Simulation summary

Q: What does GGA-PBE give for ScNi₅ (#191) ((101̄0) biaxial strain, ε_∥ = +2.4%, ε_⊥ = 0)?
A: The magnetic moment is 0.3 μB per atom.

Task: estimate the GGA-PBEsol result for AlWCN (P3m1) (remark: without LO-TO splitting).
Answer: highest zone-center phonon 761 cm⁻¹